r²SCAN gives C1 Ge1 Sc3 in Cmcm a mean Bader basin volume (Sc) of 12.3 Å³, a mean Bader basin volume (Ge) of 32.4 Å³ and a mean Bader basin volume (C) of 18.6 Å³. r2SCAN+rVV10 gives RbLaSe4 in P4/nbm an electron effective mass of 0.54 electron masses. r2SCAN+U+rVV10 predicts that CsMgVI6 in C2 has an electron mass (at 2° from the normal to the bc plane) of 2.7 m_e and an electron mass (along b) of 4.6 m_e. r²SCAN predicts that Ca1 La1 Pt2 Zn2 in P-3m1 has a calculated band gap of 0.0 eV. r2SCAN+rVV10 predicts that Cl6 K1 Pb1 Tb1 in P-31c has an electron mass (in the ab plane) of 2.7 m_e and an electron mass (along c) of 3.5 m_e. r²SCAN predicts that Co1 Ni1 Si4 Th2 in Amm2 has a permittivity at 633 nm (ε1) of 1.9 and a permittivity at 633 nm (ε2) of 20. r²SCAN gives Rb2CmO3 in C2/m an electrons per atom (filled shells, O 2p) of 4.9 and a band centre from the Fermi level (filled shells, O 2p) of -2.24 eV. r²SCAN predicts that Hg2 K2 S1 Te2 in C2/m has a r2SCAN gap without the coupling of 0.85 eV. r²SCAN gives Hf2NiPt in P21/m an elastic constant (C44) of 94.1 GPa, an elastic constant (C55) of 31.2 GPa, an elastic constant (C66) of 89.7 GPa, an elastic constant (C15) of 31.7 GPa, an elastic constant (C25) of -7.0 GPa and an elastic constant (C35) of -13.3 GPa. r2SCAN+U gives Rb3Sr2PuO6 in C2/m a sizes of spin moments (with spin-orbit coupling, Pu) of 2.65 μB and a net spin moment (with spin-orbit coupling) of 2.84 μB per formula unit. r²SCAN predicts that S1 Ta6 in P-1 (remark: metallic, and in good metals electrons carry most of the heat) has a bulk over shear modulus of 2.58, a longitudinal sound speed of 4.54 km/s, a transverse sound speed of 2.30 km/s, a mean sound speed of 2.57 km/s, a Debye temperature of 295 K and a minimum lattice thermal conductivity of 0.75 W/(m K). r2SCAN+rVV10 shifted to the HSE06 gap predicts that C10H15N3O8 in P1 has a refractive index at long wavelengths of 1.64, an electronic permittivity of 2.70, a refractive index at 589 nm of 1.66, a birefringence at long wavelengths of 0.203, a birefringence at 589 nm of 0.216 and a Abbe number of 50.